{"formula": "ScSbNi₂O₆", "sg": "R3, no. 146", "xc": "PBEsol+SOC", "remark": "not the ground state", "magnetic moment [μ_B/atom]": 0.40}
{"formula": "ZrPd₂O₆", "sg": "P3̄1m, no. 162", "xc": "DFT-PBEsol", "stiffness matrix element C13 [GPa]": 174.9, "stiffness matrix element C33 [GPa]": 228.1, "stiffness matrix element C44 [GPa]": 127.8, "Poisson's ratio (Hill)": 0.319, "aggregate compressional wave velocity VP [km/s]": 7.082, "isotropic aggregate VS [km/s]": 3.653}
{"formula": "CaPtGeSi₂", "sg": "I4mm, no. 107", "xc": "DFT-r2SCAN", "E_form [eV atom⁻¹]": -0.64}
{"formula": "K₂TeBr₄I₂", "sg": "I4/m, no. 87", "case": "+1.5% (001) biaxial strain", "xc": "DFT-r2SCAN", "out-of-plane strain ε⊥ for the (001) orientation [%]": -1.260}
{"formula": "NaBaSeF", "sg": "P4/nmm, no. 129", "xc": "DFT-r2SCAN", "remark": "doubtful", "directional harmonic mean hole mass ⟨1/mh*⟩⁻¹ [mₑ]": 1.036}
{"formula": "Ti₂CoH₂", "sg": "I4/mmm, no. 139", "xc": "rev-vdW-DF2", "E_form [eV atom⁻¹]": -0.44}
{"formula": "tin(II) sulfide", "sg": "Cmc2₁, no. 36", "case": "-3% (001) biaxial strain", "xc": "r2SCANh", "theoretical VBM–CBM gap [eV]": 1.56, "observed": "unstrained SnS (Pnma): band gap 1.09 eV (300 K, indirect)"}
{"formula": "Bi₃SbO₂Te₄", "sg": "Cm, no. 8", "xc": "DFT-PBEsol", "remark": "doubtful", "static k value": 67.9}